Calculations on OH⁻-induced splitting of SiH2(GeH3)-GeH3 (SiGe model cluster) at its Si–Ge bond under aqueous conditions (3 further explicit waters, etchant at 1 mol/L, associative path) with r2SCAN-D4/SMD//B3LYP-D4 (remark: this method missed its lab check; the change with temperature is unreliable; ωB97M-V's barriers for Ge and SiGe are far above those from measured etch rates) yield a log10 of the pseudo-first-order Eyring rate constant per bond in s⁻¹ at 80 °C and 1 mol/L etchant of 3.7. Calculations on the aqueous oxidation of the Si-Ge bond of Si(GeH3)3-GeH3 (a cluster model of SiGe) by H2O2 (3 further explicit waters, etchant at 1 mol/L, multistep oxidation) with LC-ωPBE-D3(BJ)/SMD//B3LYP-D4 (remark: this method missed its lab check; the change with temperature is unreliable; ωB97M-V's barriers for Ge and SiGe are far above those from measured etch rates) yield a log10 of the pseudo-first-order Eyring rate constant per bond in s⁻¹ at 80 °C and 1 mol/L etchant of -11.8. With PBE0-D3(BJ)/SMD//B3LYP-D4, we obtain for Si-Ge bond breaking by F⁻(aq) in SiGe modeled as a SiH(GeH3)(SiH3)-GeH3 cluster (3 further explicit waters, etchant at 1 mol/L, associative path) (remark: this method missed its lab check; the change with temperature is unreliable; ωB97M-V's barriers for Ge and SiGe are far above those from measured etch rates) a log10 of the pseudo-first-order Eyring rate constant per bond in s⁻¹ at 80 °C and 1 mol/L etchant of -4.2. With DLPNO-CCSD(T)/CBS//B3LYP-D4 plus ωB97M-V/SMD solvation, we obtain for NH3 attack on SiF3-F with Si–F cleavage in water (3 further explicit waters, etchant at 1 mol/L, associative path) (remark: this method missed its lab check; the change with temperature is unreliable) a log10 of the pseudo-first-order Eyring rate constant per bond in s⁻¹ at 80 °C and 1 mol/L etchant of 0.4. Calculations on the oxidation of the Ge-Si bond in the SiGe cluster model Ge(GeH3)2(OH)-SiH3 by aqueous peracetic acid (3 further explicit waters, etchant at 1 mol/L, multistep oxidation) with r2SCAN-D4/SMD//B3LYP-D4 (remark: this method missed its lab check; the change with temperature is unreliable; the vibrations don't confirm a saddle; ωB97M-V's barriers for Ge and SiGe are far above those from measured etch rates) yield a log10 of the pseudo-first-order Eyring rate constant per bond in s⁻¹ at 80 °C and 1 mol/L etchant of 1.0. With ωB97M-V/C-PCM//B3LYP-D4, we obtain for aqueous Si–N hydrolysis (cluster: Si(NH2)3-NHCH3, model for: SiCN, reagent: H2O, assisting species: H3PO4) (3 further explicit waters, etchant at 1 mol/L, associative path) (remark: this method missed its lab check; the change with temperature is unreliable; probably overstates the barrier, as another protonated group would leave first; another path, with a much lower barrier, may be taken instead; ωB97M-V's Si-N barriers are far below those from measured etch rates) a log10 of the pseudo-first-order Eyring rate constant per bond in s⁻¹ at 80 °C and 1 mol/L etchant of 7.3 and a log10 of the pseudo-first-order Eyring rate constant per bond in s⁻¹ at 160 °C and 1 mol/L etchant of 7.9. Calculations on the aqueous cleavage of the Si-N bond of Si(NH2)3-N(SiH3)2 (a cluster model of silicon nitride) by NH2OH (by its O) (3 further explicit waters, etchant at 1 mol/L, associative path) with ωB97M-V/C-PCM//B3LYP-D4 (remark: this method missed its lab check; the change with temperature is unreliable; ωB97M-V's Si-N barriers are far below those from measured etch rates) yield a log10 of the pseudo-first-order Eyring rate constant per bond in s⁻¹ at 80 °C and 1 mol/L etchant of -1.4. With r2SCAN-D4/SMD//B3LYP-D4, we obtain for aqueous Ta–O hydrolysis (cluster: TaO(OH)2-OTaO(OH)2, model for: Ta2O5, reagent: H2O, assisting species: NH3) (3 further explicit waters, etchant at 1 mol/L, hydrolysis) (remark: this method missed its lab check; the change with temperature is unreliable; rough, as its top isn't a saddle; the metal has fewer neighbors than in many solids, so may react far more easily than its film; the metal may hold too few waters; ωB97M-V's barriers on metals are below measured ones; forms with a further bridge, which can be much lower, were left out) a log10 of the pseudo-first-order Eyring rate constant per bond in s⁻¹ at 80 °C and 1 mol/L etchant of 3.9. Calculations on the aqueous cleavage of the Ge-F bond of Ge(OH)3-F by acid hydrolysis with H3O⁺ (3 further explicit waters, etchant at 1 mol/L, associative path) with ωB97M-V/C-PCM//B3LYP-D4 (remark: this method missed its lab check; the change with temperature is unreliable; probably too high, as the hydronium must stay beside the bond) yield a log10 of the pseudo-first-order Eyring rate constant per bond in s⁻¹ at 80 °C and 1 mol/L etchant of 0.4 and a log10 of the pseudo-first-order Eyring rate constant per bond in s⁻¹ at 160 °C and 1 mol/L etchant of 0.7. With DLPNO-CCSD(T)/CBS//B3LYP-D4 plus ωB97M-V/SMD solvation, we obtain for hydrolytic cleavage of the silicon–oxygen bond of the SiO2 model compound Si(OH)3-OSiH3 by H2O in an aqueous medium (1 further explicit water, in pure water, associative path) (remark: this method missed its lab check; the change with temperature is unreliable) a log10 of the Eyring rate constant per bond (s⁻¹) in pure water at 80 °C of -6.6 and a log10 of the Eyring rate constant per bond (s⁻¹) in pure water at 160 °C of -4.7. Calculations on hydrolytic Si–O cleavage facilitated by aqueous ethylenediamine in a Si(OH)F2-OSiH3 cluster representing SiO2 (3 further explicit waters, etchant at 1 mol/L, associative path) with LC-ωPBE-D3(BJ)/SMD//B3LYP-D4 (remark: this method missed its lab check; the change with temperature is unreliable) yield a log10 of the pseudo-first-order Eyring rate constant per bond in s⁻¹ at 80 °C and 1 mol/L etchant of 6.0. With ωB97M-V/C-PCM//B3LYP-D4, we obtain for the aqueous cleavage of the Si-O bond of C6H18O3Si3 (SMILES C[Si]1(C)O[Si](C)(C)[O:2][Si:1](C)(C)O1, between its mapped atoms) by OH⁻ (3 further explicit waters, etchant at 1 mol/L, associative path) (remark: this method missed its lab check; the change with temperature is unreliable) a log10 of the pseudo-first-order Eyring rate constant per bond in s⁻¹ at 80 °C and 1 mol/L etchant of 0.7. Calculations on the cleavage of the Ge–Ge bond in GeH2(GeH3)-GeH3 (Ge cluster model) by HF in aqueous solution (3 further explicit waters, etchant at 1 mol/L, direct path with no adduct) with DLPNO-CCSD(T)/CBS//B3LYP-D4 plus ωB97M-V/SMD solvation (remark: this method missed its lab check; the change with temperature is unreliable; ωB97M-V's barriers for Ge and SiGe are far above those from measured etch rates) yield a log10 of the pseudo-first-order Eyring rate constant per bond in s⁻¹ at 80 °C and 1 mol/L etchant of -15.0. Calculations on the aqueous cleavage of the Si-H bond of Si(SiH3)3-H (a cluster model of silicon) by water (helped by F⁻) (3 further explicit waters, etchant at 1 mol/L, associative path) with r2SCAN-D4/SMD//B3LYP-D4 (remark: this method missed its lab check; the change with temperature is unreliable) yield a log10 of the pseudo-first-order Eyring rate constant per bond in s⁻¹ at 80 °C and 1 mol/L etchant of -8.2. Calculations on the aqueous-phase water attack that cleaves the Si-C bond of a low-k carbon-doped oxide model (the SiF3-CH3 cluster) (2 further explicit waters, in pure water, associative path) with LC-ωPBE-D3(BJ)/SMD//B3LYP-D4 (remark: this method missed its lab check; the change with temperature is unreliable) yield a log10 of the Eyring rate constant per bond (s⁻¹) in pure water at 80 °C of -11.6 and a log10 of the Eyring rate constant per bond (s⁻¹) in pure water at 160 °C of -8.8. Calculations on the aqueous cleavage of the Si-N bond of Si(NH2)3-NHSiH3 (a cluster model of silicon nitride) by HO2⁻ (keeping its O-O bond) (3 further explicit waters, etchant at 1 mol/L, associative path) with LC-ωPBE-D3(BJ)/SMD//B3LYP-D4 (remark: this method missed its lab check; the change with temperature is unreliable; ωB97M-V's Si-N barriers are far below those from measured etch rates) yield a log10 of the pseudo-first-order Eyring rate constant per bond in s⁻¹ at 80 °C and 1 mol/L etchant of 2.1.